[ωB97X-D3(BJ)] post-reaction complex of the ligand exchange PtF6 + Al(CH3)2Cl → PtClF5 + Al(CH3)2F in the gas phase, triplet electronic state: Al-F bond distance (bond that forms during the reaction) = 1.66 Å, aluminum-fluorine bond order from Mayer analysis for the bond that the reaction forms = 1.10
[ωB97X-D3(BJ)] pre-reaction complex of the gas-phase ligand exchange Ga(CH3)2F + Al(CH3)3 → Ga(CH3)3 + Al(CH3)2F, in the singlet electronic state: Al-F bond distance (bond that forms during the reaction) = 3.47 Å, aluminum-fluorine bond order from Mayer analysis for the bond that the reaction forms = 0.00